Q: What does r2SCAN+U give for ZnMo4O8 (C2)?
A: The shear modulus is 31 GPa and the Young's modulus is 86 GPa.